{"formula": "gas-phase reaction Zn(OH)2 → Zn(OH) + OH", "xc": "PBE0-D3(BJ)", "Zn-O bond length to the leaving ligand in the reactant [Å]": 1.754, "total bond order to the leaving ligand (Wiberg-Mayer analysis)": 0.51, "relaxed force constant of the bond that breaks [N/m]": 377, "QTAIM charge of the leaving ligand in the reactant [e]": -0.61, "vertical electronic dissociation energy (unrelaxed fragments) [kJ mol⁻¹]": 409}
{"formula": "gas-phase reaction Zn(hfac)2 → Zn(hfac) + hfac", "case": "hfac: hexafluoroacetylacetonato", "xc": "PBE0-D3(BJ)", "Zn-O bond length to the leaving ligand in the reactant [Å]": 1.941, "total bond order to the leaving ligand (Wiberg-Mayer analysis)": 0.41, "QTAIM charge of the leaving ligand in the reactant [e]": -0.70, "vertical electronic dissociation energy (unrelaxed fragments) [kJ mol⁻¹]": 473}
{"formula": "gas-phase reaction Zn(OEt)2 → Zn(OEt) + OEt", "xc": "PBE0-D3(BJ)", "Zn-O bond length to the leaving ligand in the reactant [Å]": 1.757, "total bond order to the leaving ligand (Wiberg-Mayer analysis)": 0.48, "relaxed force constant of the bond that breaks [N/m]": 357, "QTAIM charge of the leaving ligand in the reactant [e]": -0.61, "vertical electronic dissociation energy (unrelaxed fragments) [kJ mol⁻¹]": 350}
{"formula": "gas-phase reaction ZnCl(acac) → ZnCl + acac", "case": "acac: acetylacetonato", "xc": "PBE0-D3(BJ)", "Zn-O bond length to the leaving ligand in the reactant [Å]": 1.911, "total bond order to the leaving ligand (Wiberg-Mayer analysis)": 0.45, "QTAIM charge of the leaving ligand in the reactant [e]": -0.65, "vertical electronic dissociation energy (unrelaxed fragments) [kJ mol⁻¹]": 463}
{"formula": "gas-phase reaction Zn(OiPr)2 → Zn(OiPr) + OiPr", "xc": "PBE0-D3(BJ)", "Zn-O bond length to the leaving ligand in the reactant [Å]": 1.759, "total bond order to the leaving ligand (Wiberg-Mayer analysis)": 0.48, "relaxed force constant of the bond that breaks [N/m]": 352, "QTAIM charge of the leaving ligand in the reactant [e]": -0.60, "vertical electronic dissociation energy (unrelaxed fragments) [kJ mol⁻¹]": 357}
{"formula": "the gas-phase reaction ZnMe(OPh) → ZnMe + OPh", "xc": "PBE0-D3(BJ)", "Zn-O bond length to the leaving ligand in the reactant [Å]": 1.783, "total bond order to the leaving ligand (Wiberg-Mayer analysis)": 0.35, "relaxed force constant of the bond that breaks [N/m]": 311, "QTAIM charge of the leaving ligand in the reactant [e]": -0.69, "vertical electronic dissociation energy (unrelaxed fragments) [kJ mol⁻¹]": 334}
{"formula": "gas-phase reaction ZnEt2(OMe2) → ZnEt2 + Me2O", "xc": "PBE0-D3(BJ)", "remark": "a ligand is only loosely held", "Zn-O bond length to the leaving ligand in the reactant [Å]": 2.468, "total bond order to the leaving ligand (Wiberg-Mayer analysis)": 0.04, "QTAIM charge of the leaving ligand in the reactant [e]": 0.01, "vertical electronic dissociation energy (unrelaxed fragments) [kJ mol⁻¹]": 34}
{"formula": "the gas-phase reaction ZnMe(O2CH) → ZnMe + O2CH", "xc": "PBE0-D3(BJ)", "Zn-O bond length to the leaving ligand in the reactant [Å]": 2.051, "total bond order to the leaving ligand (Wiberg-Mayer analysis)": 0.34, "QTAIM charge of the leaving ligand in the reactant [e]": -0.71, "vertical electronic dissociation energy (unrelaxed fragments) [kJ mol⁻¹]": 461}